Computed values

formula, space group, case, functional, result
alpha-Sr3P2O8, R-3m, biaxially strained by -0.8% in the (0001) plane, MACE-MPA-0 (machine-learned potential), "energy relative to the unstrained cell 0.920 meV/atom; mean in-plane stress, positive in tension -1.403 GPa"
GeSi4C5, I-4m2, biaxially strained by +1.6% in the (001) plane, DFT-r2SCAN, calculated band gap 1.64 eV